LC-ωPBE + transition-state theory with a kT/h prefactor gives a Ge dangling bond (backed by three Si) near the interface of SiO2 on relaxed Si0.75Ge0.25(001) (0.5 Å into the Si0.75Ge0.25 from interface 2, total charge 0, reaction: Ge• + HF → Ge-F + H) (remark: one path at one site in one model; not checked against measurements) a log10 of the zero-point-energy-corrected forward reaction frequency in Hz (s⁻¹) at 125 °C of -11.9, a log10 of the zero-point-energy-corrected forward reaction frequency in Hz (s⁻¹) at 400 °C of -1.5, a log10 of the reverse-reaction rate per second with zero-point vibrational energy correction, 125 °C of 3.4 and a log10 of the reverse-reaction rate per second with zero-point vibrational energy correction, 400 °C of 7.5.
RPBE + transition-state theory with a kT/h prefactor predicts that Si dangling bond back-bonded to two Si and one O near the Al₂O₃/Si(001) interface (0.6 Å into the Si from interface 1, the upper (001) face of Si against Al2O3, total charge 0, reaction: Si-H + NH3 → Si-NH2 + H2) (remark: one path at one site in one model; the bonds that change differ from those named; not checked against measurements) has a log10 of the zero-point-energy-corrected forward reaction frequency in Hz (s⁻¹) at 125 °C of 2.6 and a log10 of the zero-point-energy-corrected forward reaction frequency in Hz (s⁻¹) at 400 °C of 7.1.
r2SCAN+rVV10 + transition-state theory with a kT/h prefactor predicts that a Si dangling bond (backed by two Si and one Ge, a model of the Pb1 centre) near the interface of Si₀.₅Ge₀.₅(001)/SiO₂ interface with Si₀.₅Ge₀.₅ pseudomorphically strained to Si (1.0 Å into the Si0.5Ge0.5 from interface 1, total charge 0, reaction: Si• + H2O → Si-OH + H) (remark: one path at one site in one model; the released atom ends up bonded, not free; an end point may not be fully relaxed; not checked against measurements) has a log10 of the zero-point-energy-corrected forward reaction frequency in Hz (s⁻¹) at 125 °C of -6.1 and a log10 of the zero-point-energy-corrected forward reaction frequency in Hz (s⁻¹) at 400 °C of 1.9.
HISS + transition-state theory with a kT/h prefactor predicts that a Si dangling bond (backed by two O and one Si) near the interface of SiO2 on Si(110) (1.4 Å into the amorphous SiO2 from interface 1, total charge 0, reaction: Si-Cl + H2O → Si-OH + HCl) (remark: one path at one site in one model; a higher saddle may be missing; not checked against measurements) has a log10 of the zero-point-energy-corrected forward reaction frequency in Hz (s⁻¹) at 125 °C of -2.4, a log10 of the zero-point-energy-corrected forward reaction frequency in Hz (s⁻¹) at 400 °C of 4.1, a log10 of the reverse-reaction rate per second with zero-point vibrational energy correction, 125 °C of -3.8 and a log10 of the reverse-reaction rate per second with zero-point vibrational energy correction, 400 °C of 3.2.